With HSE06, we obtain for AsB4N2P [Pm] (remark: doubtful) a calculated electronic band gap of 0.55 eV.

Calculations on WRuCoPt [Pmmm] (on the lattice of WRuCoNi) with PET-OMat-S (machine-learned potential) yield a lowest zone-center optical phonon frequency (negative if imaginary) of 104.3 cm-1.